DFT results

crystal  system  method  remark  result
hydroxylated anatase TiO2(001), with 4.7 terminal OH per nm²  Cl atom (in Cl3Hf; bonded to Hf; Cl-Hf 2.35 Å; one of 2 alike) of the adsorbed product of the step O-H* + HfCl4 → O-HfCl3* + HCl, coverage 0.78 per nm²  r²SCAN ΔSCF on r²SCAN+rVV10 geometries  its lab check passed, but had no case like this; the real surface's full reconstruction is left out; the product may have lower forms  chlorine 2p3/2 ionisation energy referred to the adsorbate-free surface's vacuum level after calibration against a single measured line 203.80 eV
InAs  Si-on-As substitution (Si(As)), q = -1, no scattering by free electrons or holes  PBEsol (partly with r²SCAN force constants) + T-matrix and Boltzmann transport  the same calculation in r2SCAN missed its lab check on dopants that give free carriers; the defect's scattering is probably a little low; the host's gap nearly or wholly closes in this functional  κph (T = 300 K, n_def = 1 × 10¹⁷ cm⁻³) 20.8 W/mK; phononic thermal conductivity at 300 K with 1 × 10¹⁸ defects per cubic centimeter 20.8 W/mK; phonon thermal conductivity at 300 K and a defect density of 1 × 10¹⁹ cm⁻³ 20.4 W/mK; kph (300 K, defect conc. 1e20 cm⁻³) 17.7 W/mK; phonon thermal conductivity at 300 K and a defect density of 1 × 10²¹ cm⁻³ 11.1 W/mK